Simulation summary

r²SCAN+rVV10 run on monoclinic Tl2AuBr5 (C2/m) finished: field gradient's asymmetry (Tl) = 0.12, field gradient Vzz (Au) = 3.38 ×10²¹ V/m², field gradient's asymmetry (Au) = 0.07, quadrupole coupling size (Au) = 44.8 MHz, highest NQR line (Au) = 22.4 MHz
r²SCAN run on orthorhombic WMnRhIr (Pmmm) finished: field gradient Vzz (Ir) = 5.05 ×10²¹ V/m², field gradient's asymmetry (Ir) = 0.70, quadrupole coupling size (Ir) = 99.7 MHz, highest NQR line (Ir) = 53.8 MHz
HSE run on Mg3Cr3O8 (R-3m) finished: theoretical band gap = 0.40 eV
r²SCAN+rVV10 run on cubic BeS(110) deposited on cubic Y3Al5O12(110) finished: work of separation = 1.48 J/m², interface dipole = 2.15 eV
r²SCAN run on LaIrF6 (P-31c) finished: field gradient Vzz (Ir) = 1.86 ×10²¹ V/m², field gradient's asymmetry (Ir) = 0.00
r²SCAN run on trigonal ordered Sr0.5Ca0.5PtZn (P-3m1) finished: field gradient Vzz (Pt) = 15.7 ×10²¹ V/m², field gradient's asymmetry (Pt) = 0.00
r²SCAN run on rhombohedral TiNb2In2 (R-3m) finished: Curie temperature = 55 K, mean field temperature = 70 K, Curie Weiss temperature = 70 K, spin wave stiffness = 567 meV Å², exchange stiffness = 1.3 pJ/m
DD-RSH-CAM run on cubic ordered Ga0.25Al0.75Sb (P-43m), Sb-site vacancy finished: transition level above valence band (+1/-1) = 0.54 eV, transition level below conduction band (+1/-1) = 0.69 eV
r²SCAN with HSE06 band edges run on rhombohedral Ba2Mg(BO3)2 (R-3m), K-on-Ba substitution, in the growth that favours it most (remark: further charges may be stable) finished: formation energy with Fermi level in mid gap = -1.16 eV
r²SCAN+rVV10 run on hexagonal close-packed thulium (remark: 4f moments left out) finished: net moment = 0.59 μB per atom [expt.: saturation moment per atom = 7.14 μB]
r²SCAN run on rhombohedral Sc4IrAu2Zn (R-3m) finished: field gradient Vzz (Ir) = 5.26 ×10²¹ V/m², field gradient's asymmetry (Ir) = 0.00, quadrupole coupling size (Ir) = 104 MHz, highest NQR line (Ir) = 51.9 MHz, field gradient Vzz (Au) = 1.78 ×10²¹ V/m², field gradient's asymmetry (Au) = 0.00
r²SCAN run on monoclinic Th2OsAg (P21/m) finished: field gradient Vzz (Os) = -25.1 ×10²¹ V/m², field gradient's asymmetry (Os) = 0.28, quadrupole coupling size (Os) = 522 MHz, highest NQR line (Os) = 264 MHz